Simulation summary

Sn7Si9 in R3m, on the lattice of Ge7Si9
functional: HSE06
computed band gap: 0.00 eV

orthorhombic Nb₃WC₂N₂ in Pmm2
functional: PBEsol
atomic volume: 10.6 Å³ per atom